Simulation summary

With r²SCAN+rVV10, we obtain for a free-standing (011) film of 4 cation layers cut from polar orthorhombic (Pca21) Hf0.5Zr0.5O2 (polar axis c, Hf and Zr in alternate planes, with 1 × (OH⁻ added on the positive face and H⁺ added on the negative face) per 37 Å² cell) (remark: not checked against measurements; the bare film is only metastable; sensitive to the arrangement of H) a change in ionisation energy from the bare film (from the bulk band edge, mean of both faces) of 0.20 eV.